Computed values

optB86b-vdW run on a bilayer of GaSe-type GaInSe2 (Se-In-Ga-Se from the bottom) on GaSe-type GaInSe2 (Se-Ga-In-Se from the bottom) in AbbA CbbC stacking, sites lettered from the bottom, anions in capitals (remark: not checked against measurements) finished: wavenumber of the rigid-layer shear mode = 12.9 cm⁻¹, layer-breathing phonon frequency with the layers treated as rigid = 23.0 cm⁻¹
optB86b-vdW run on bilayer GaSe-type Ga2SSe, AbbA BaaB stacking, top layer flipped relative to the bottom one so that S faces S, top layer S-Ga-Ga-Se from the bottom, bottom-up stacking notation, uppercase anions (remark: not checked against measurements) finished: wavenumber of the rigid-layer shear mode = 14.3 cm⁻¹, layer-breathing phonon frequency with the layers treated as rigid = 28.3 cm⁻¹